Simulation summary

formula	space group	system	theory	result
Sc2AuSn	I4/mmm	119Sn Mössbauer spectrum	r²SCAN	isomer shift against CaSnO3 or SnO2 (Sn) 1.83 mm/s; quadrupole splitting (Sn) 1.37 mm/s; field gradient Vzz (Sn) -16.5 ×10²¹ V/m²; field gradient's asymmetry (Sn) 0.00
TaNiO<sub>4</sub>	#13	-	r2SCAN+U	elastic constant (C11) 279 GPa; elastic constant (C12) 156 GPa; elastic constant (C13) 143 GPa; elastic constant (C22) 322 GPa; elastic constant (C23) 95.4 GPa; elastic constant (C33) 313 GPa
Co<sub>3</sub>W	#59	-	r²SCAN	resistivity times mean free path along worst axis 23.8 ×10⁻¹⁶ Ω m²
Ga<sub>4</sub>Au<sub>2</sub>YSr	#38	-	r²SCAN	mean Bader charge (Sr) 1.33 e; mean Bader charge (Y) 1.69 e; mean Bader charge (Au) -1.28 e; mean Bader charge (Ga) -0.11 e
TiZr<sub>6</sub>Sb<sub>2</sub>	#189	-	r²SCAN	states at Fermi level with spin-orbit coupling 0.51 per eV per atom
Cu6AgGa6	Immm	-	r²SCAN	resistivity times mean free path along worst axis 16.0 ×10⁻¹⁶ Ω m²
SrPt(SO4)2	C2/m	-	r²SCAN	energy above hull 32 meV/atom; cohesive energy 4.68 eV/atom; density 4.54 g/cm³; formation energy with spin-orbit coupling -1.670 eV/atom
Ni3AuGe6	R-3m	-	r²SCAN	interband ε2 (0.5 eV) 68; interband ε2 (0.75 eV) 41; interband ε2 (1 eV) 31; interband ε2 (1.25 eV) 31; interband ε2 (1.5 eV) 31; interband ε2 (2 eV) 26
NiCoTi<sub>2</sub>	#38	-	r²SCAN	electrons per atom (filled shells, Ti 3d) 2.9; band centre from the Fermi level (filled shells, Ti 3d) -2.05 eV; electrons per atom (filled shells, Co 3d) 7.9; band centre from the Fermi level (filled shells, Co 3d) -1.98 eV; electrons per atom (filled shells, Ni 3d) 8.8; band centre from the Fermi level (filled shells, Ni 3d) -2.52 eV
CuPt<sub>6</sub>Y<sub>2</sub>B	#166	-	r²SCAN	colour CIELAB (L*) 81; colour CIELAB (a*) -4; colour CIELAB (b*) 5; colour CIELAB (C*) 6
V3Co20B6	Fm-3m	-	r2SCAN+SOC	spin magnetisation 0.90 T
Ir<sub>9</sub>LaCa<sub>2</sub>	#166	-	r²SCAN	density 15.1 g/cm³
PdSrP	#194	-	r²SCAN	shear modulus 36.5 GPa; Young's modulus 95.2 GPa; Poisson ratio 0.30; density 5.65 g/cm³; hydrostatic bulk modulus 77.4 GPa; universal anisotropy index 0.29
SnBiAgSe<sub>4</sub>	#74	-	r2SCAN+rVV10	absorption of a small sphere in water (400 to 700 nm) 4.3 μm²/μm³; absorption of a small sphere in water (700 to 1350 nm) 2.6 μm²/μm³
NiSr<sub>2</sub>Br<sub>6</sub>	#14	-	r2SCAN+U+rVV10	formation energy -1.83 eV/atom
Ag2Mn2InS6	C2/m	-	HSE06	computed band gap 0.00 eV